Q: What does r2SCAN+rVV10 give for the reaction Si-H + HBr → Si-Br + H2 of one molecule with one Si-H bond in hydrogenated amorphous silicon carbonitride (SiCN:H) with 39% H (modelled as Si36N22C28H54) (at one 1.49 Å bond picked for a low product, with the attacked Si bonded to 1 H and 3 N, and the leaving H to 1 Si, in the product) (remark: the glass is a bond-switching model)?
A: The Bader charge on Si at the site of attack is 2.97 e and the Bader charge on the Br atom of the molecule is -0.71 e.

Task: estimate the rev-vdW-DF2 result for one ruthenium atom incorporated on the tantalum sublattice of TaSi2 at 3.3 Å below the silicon-terminated (10-12) face.
Answer: z(Ru) − z(top atoms of clean surface) -3.45 Å, Ru off-centering distance 0.17 Å, r(Ru–nearest Si) 2.49 Å, Bader charge of the ruthenium atom -0.66 e and largest shift in a host atom's position 0.27 Å